Calculated properties

With r²SCAN, we obtain for iron impurity atoms dissolved in cubic Al2Au (space group Fm-3m, cubic) (chemical potentials bounded by the elemental phases or spontaneous vacancy formation, competing compounds not considered) (remark: this method missed its lab check; this route is in doubt) an equilibrium activation energy of diffusion by Al vacancies, from its most stable site (Au-rich) of 2.13 eV and an equilibrium activation energy of diffusion by Al vacancies, from its most stable site (Al-rich) of 4.39 eV.